DFT results

Crystal, Case, Method, Result
monoclinic gallium oxide, "S replacing O neighboring Be replacing Ga, charge -1, at a 4-fold site of Ga and a 3-fold site of O, Cs symmetry, atom: the defect's Be, with 3 O and 1 S as neighbours", r2SCAN, highest single-atom vibrational wavenumber with all other atoms frozen 707 cm-1; single-atom vibrational frequency along the axis of intermediate stiffness with all other atoms frozen 621 cm-1; single-atom vibrational frequency in the softest direction with all other atoms frozen 531 cm-1
4H-silicon carbide, "B replacing C, 4H polytype, charge 0, nearly C3v symmetry, atom: the defect's B, with 4 Si as neighbours", PBEsol at r2SCAN's lattice, "Einstein frequency along the stiffest axis (all other atoms fixed, 96-site supercell, single k-point) 754 cm-1"